Calculated properties

Calculations on an In atom (bonded to 5 O; 3.68 Å from the defect) at an O vacancy (charge 0; the missing O was bonded to 3 In and 1 Zn; nearest metals Zn at 1.9 Å, In at 2.0 Å, In at 2.1 Å, In at 2.3 Å and In at 3.7 Å) in amorphous oxide with a metal composition of In:Ga:Zn = 4:1:1 with r²SCAN (remark: such values missed their lab check, which had only other elements; a learned potential made the glass; it may ionize in a larger cell) yield a ¹¹⁵In nuclear quadrupole coupling constant (C_Q) of -208 MHz and a quadrupolar asymmetry parameter η$_{Q}$ of 0.74.
With HSE06 ΔSCF on r2SCAN geometries, we obtain for Si-site As in 4H-carborundum (space group P6$_{3}$mc) (4H polytype, charge +1, on the Si site with 4 C at 1.88 to 1.89 Å, atom: C with 3 Si at 1.90 to 1.91 Å and 1 As at 1.92 Å, 1.9 Å from the defect) (remark: such values missed their lab check) a ΔE$_{B}$(C 1s) relative to the same site in the perfect lattice of 1.12 eV and a C 1s BE shift referenced to the mean over C sites in the pristine host of 1.10 eV.
With ωB97M-V//ωB97X-D3(BJ), we obtain for gaseous Ru(PhEt) (name: (ethylbenzene)ruthenium) (remark: not checked against measurements) an ionisation energy (vertical) of 5.99 eV, an adiabatic ionisation potential (AIP) of 5.96 eV, a vertical electron affinity (VEA) of 0.22 eV, an adiabatic EA of 0.27 eV and a VDE of the anion of 0.23 eV.
Calculations on MgO in the rock-salt structure ((111) epilayer, in-plane strain -2%, space group R$\bar{3}$m, pseudocubic a ≤ b ≤ c, monodomain, strain clamped, T = 0 K) with PBEsol (remark: not checked against measurements; r2SCAN+rVV10 misses the rise in permittivity seen in real (Be,Mg)O films) yield an orientationally averaged static dielectric constant of 9.20, an out-of-plane static κ of 9.24, an a-axis static dielectric constant of 9.20, a b-axis static k value of 9.20 and a total (ionic + electronic) dielectric constant in the c direction of 9.20.
Calculations on Mg2Rh (space group I4/mmm) (r2SCAN structure) with PBEsol + Boltzmann transport with a constant mean free path (remark: the same calculation in r2SCAN missed its lab check) yield a normal Hall coefficient at 295 K (low field along a, negative for n-type conduction) of 0.538 ×10⁻¹⁰ m³/C, a low-field ordinary Hall coefficient R$_{H}$ at 295 K for B ∥ c of 3.75 ×10⁻¹⁰ m³/C and an ordinary ⟨R$_{H}$⟩ (295 K, B → 0, orientation average) of 1.61 ×10⁻¹⁰ m³/C.
With HSE06 on r2SCAN+rVV10 geometries, we obtain for non-polar orthorhombic (Pbcn) HfO2 with Y on 3.12% of the cation sites, Gd on 3.12% of the cation sites and compensating vacancies on 1.56% of the O sites (stress-free, one quasi-random Hf30YGdO63 cell) (remark: not checked against measurements) an E − E_Pca2_1 of 28.7 meV per formula unit.
Calculations on the reaction Hf(CH3)2* + F* + CH4(g) → Hf(CH3)3* + HF(g) at a top Hf atom (originally bonded to 6 F) on HfF$_{4}$(100) (1.52 nm² surface cell) with r2SCAN+rVV10 (remark: not checked against measurements) yield a reaction energy of the ligand uptake step of 3.13 eV.
Calculations on HfO$_{2}$:(Y,Nb) in the polar Pca2₁ phase, on 6.25% and 6.25% of cation sites respectively (zero stress, single Hf$_{28}$Y$_{2}$Nb$_{2}$O$_{64}$ SQS, homogeneous polarization switching via the tetragonal phase) with r²SCAN (remark: not checked against measurements) yield a ferroelectric switching barrier of 63.7 meV per formula unit, a relative energy of the reversed state (initial state = 0, dopants not redistributed) of -3.0 meV per formula unit and a spontaneous polarization P$_{s}$ (half the switched charge along c) of 51.6 μC/cm2.
With r2SCAN+rVV10//rev-vdW-DF2, we obtain for the TiSi$_{2}$(131) surface step CHNH$_{2}$(ad) → CHNH(ad) + H(ad) (Strukturbericht C54, Si/Ti-terminated, cell edges a < b < c) (remark: not checked against measurements) a ΔE$_{r}$ (each adsorbed species calculated separately) of -0.04 eV.
With RPBE//rev-vdW-DF2, we obtain for W(CH$_{3}$)* → W* + CH$_{3}$* on Si-terminated WSi$_{2}$(112) in its tetragonal structure (remark: the saddle has no imaginary mode on a rigid slab; an earlier saddle may be higher) an energy barrier for the surface reaction from the adsorbed initial state of 0.47 eV.
With PBEsol, we obtain for N diffusing through the bulk of bcc Mo (remark: the same calculation in r2SCAN missed its lab check) a migration barrier of the interstitial N of 0.79 eV.
With r2SCAN+rVV10, we obtain for the Co monomer on Ru(0001) with a quarter of the first-layer atoms replaced by In (remark: this method missed its lab check on metal adatoms; the slab's magnetism may be an artefact; the added element's arrangement is assumed) an adatom adsorption energy E$_{ads}$ (gas-phase atom as zero, negative if bound) of -3.804 eV.